First-principles data

| Crystal | Symmetry | Case | Theory | Magnetic moment [μ_B/atom] |
|---|---|---|---|---|
| rhombohedral Ir2Co5 | No. 166 | biaxially strained by +1.5% in the (0001) plane | GGA-PBEsol | 1.25 |
| tetragonal Fe2Pd3Au | No. 123 | magnetic moments reversed on every other (100) plane | OFR2 | 0.00 |